According to DFT-HSE06, a Cd(Pt) center in PtTe2 [P-3m1, #164] (site fraction 1/9) has a substitution energy E_sub of 1.54 eV.

At the DFT-PBEsol level, a Mo(Cr) center (site 2 of 2) in Cr3C2 [Cmcm, #63] (site fraction 1/18) shows a substitution energy E_sub of 0.37 eV.

At the SOGGA level, Mo substituting for V in VRh [P4/mmm] (1 in 16) (remark: doubtful: it includes the strain energy of another functional's geometry) shows a substitution energy E_sub of 0.40 eV.

At the DFT-r2SCAN level, a Sn(As) center in Na4CdAs2 [R-3m, #166] (site fraction 1/14) shows a substitution energy E_sub of 1.94 eV.

At the MACE-MPA-0 (machine-learned potential) level, Y substituting for Ag in Ti2Ag [I4/mmm] (1 in 9) shows a substitution energy E_sub of 1.12 eV.

At the DFT-r2SCAN level, In substituting for Zr in rock-salt ZrN [Fm-3m] (1 in 16) shows a substitution energy E_sub of 5.02 eV.

According to vdW-DF2, Si substituting for Ga (site 1 of 2) in InCu3Ga4O8 [Pmm2] (1 in 8) has a substitution energy E_sub of -0.99 eV.

At the DFT-r2SCAN level, a Se(Te) center in Sc2GeTe [R3m, #160] (site fraction 1/7) shows a substitution energy E_sub of -0.67 eV.

At the DFT-r2SCAN level, a Zr(Sc) center in YSc2N3 [P-3m1, #164] (site fraction 1/8) shows a substitution energy E_sub of -0.26 eV.

At the DFT-PBEsol level, a Hg(Zn) center in CdZnSi2As4 [I-4, #82] (site fraction 1/8) shows a substitution energy E_sub of 0.65 eV.

According to r²SCAN+D3(BJ), a Na(Cd) center in chalcopyrite CdGeP2 (site fraction 1/10) has a substitution energy E_sub of 1.01 eV.

According to PET-MAD-S 1.6 (machine-learned potential), a N(S) center in Pd3Sn2S2 [I213, #199] (site fraction 1/8) has a substitution energy E_sub of 2.14 eV.

According to DFT-r2SCAN, a Mn(Fe) center in Ba3NbFe2O9 [P-3m1, #164] (site fraction 1/4) has a substitution energy E_sub of -1.88 eV.

According to DFT-HSE06, a Ga(Sn) center (site 1 of 2) in Sn2GeSi11 [Cm, #8] (site fraction 1/6) (remark: doubtful: it includes the strain energy of another functional's geometry) has a substitution energy E_sub of -0.15 eV.

At the MS1 level, a Mg(Au) center in A15 V3Au (site fraction 1/8) (remark: doubtful: it includes the strain energy of another functional's geometry) shows a substitution energy E_sub of 2.07 eV.

At the PET-OMAD-S (machine-learned potential) level, a P(S) center (3-fold site) in Al5S8 [F-43m, #216] (site fraction 1/32) shows a substitution energy E_sub of 0.12 eV.

According to DFT-HSE06, a Se(Cu) center in SrCu2O2 [Fddd, #70] (site fraction 1/12) (remark: doubtful: it includes the strain energy of another functional's geometry) has a substitution energy E_sub of 1.38 eV.

At the AM05 level, a Sb(P) center (site 2 of 2) in ZrP [R3m, #160] (site fraction 1/14) (remark: doubtful: it includes the strain energy of another functional's geometry) shows a substitution energy E_sub of 2.76 eV.

According to DFT-r2SCAN, B substituting for S (site 1 of 2) in Sc8P3S4O [R-3m] (1 in 8) has a substitution energy E_sub of 2.66 eV.

At the DFT-r2SCAN level, a Fe(Bi) center (7-fold site) in β-BiNbO4 (site fraction 1/4) shows a substitution energy E_sub of 0.64 eV.

According to DFT-HSE06, a Zn(Au) center in A15 Ta3Au (site fraction 1/8) has a substitution energy E_sub of -0.05 eV.

At the rVV10 level, Bi substituting for S in 1T-NbS2 [P-3m1] (1 in 18) shows a substitution energy E_sub of 2.07 eV.

According to r²SCAN+SOC, a Zn(Cu) center (next to 4 Cu, 4 Mg and 4 Pd) in Mg2Pd3Cu3 [Pmmm, #47] (site fraction 1/12) (remark: doubtful: it includes the strain energy of another functional's geometry) has a substitution energy E_sub of -0.33 eV.

According to DFT (LDA), a Pb(W) center in tungstenite (WS2) [P63/mmc, #194] (site fraction 1/8) (remark: doubtful: it includes the strain energy of another functional's geometry) has a substitution energy E_sub of 7.10 eV.

According to DFT-HSE06, a Ga(Sc) center (site 2 of 2) in Sc2AlN3 [Pmmn, #59] (site fraction 1/16) (remark: doubtful: it includes the strain energy of another functional's geometry) has a substitution energy E_sub of 4.07 eV.

At the PET-OMat-S (machine-learned potential) level, Mn substituting for Ir in Ir4Ni [C2/m] (1 in 24) shows a substitution energy E_sub of -0.54 eV.

At the DFT-HSE06 level, Cd substituting for Zn in BaZnPb [P63/mmc] (1 in 8) (remark: doubtful: it includes the strain energy of another functional's geometry) shows a substitution energy E_sub of -0.04 eV.

According to DFT-PBEsol, an Ag(Ni) center in Ti2Ni2Al [P4/mbm, #127] (site fraction 1/12) has a substitution energy E_sub of 1.35 eV.

According to PET-OMat-S (machine-learned potential), Pb substituting for Ta (next to 4 N and 2 O) in TaNO [C2/m] (1 in 16) has a substitution energy E_sub of 7.43 eV.

At the DFT-PBEsol level, a La(Ba) center in Ba2ScRuO6 [Fm-3m, #225] (site fraction 1/6) (remark: not the ground state; doubtful) shows a substitution energy E_sub of -1.78 eV.

At the mBEEF level, a Se(As) center in FrRb2Ag3As2 [R-3m, #166] (site fraction 1/8) (remark: doubtful) shows a substitution energy E_sub of 0.12 eV.

At the DFT (LDA) level, a Sc(In) center in InAl2BN4 [P-42m, #111] (site fraction 1/8) (remark: doubtful: it includes the strain energy of another functional's geometry) shows a substitution energy E_sub of -3.19 eV.